Crystal & Space group & System & Functional & Remark & Result \\
\hline
RbIO4 & I41/a & Ba on Rb's site & r2SCAN with HSE06 band edges & further charges may be stable & unpaired electron number in the q = +1 state 0.00; unpaired electron number in the q = 0 state 1 \\
layered perovskite In$_{2}$La$_{2}$BaO$_{7}$ & - & substitutional magnesium impurity at the lanthanum site, at the chemical potential limit most favorable to the defect & r2SCAN with HSE06 band edges & further charges may be stable & formation energy at the VBM for charge state +1 2.77 eV; formation energy at the VBM for charge state 0 2.30 eV; formation energy at the VBM for charge state -1 2.94 eV \\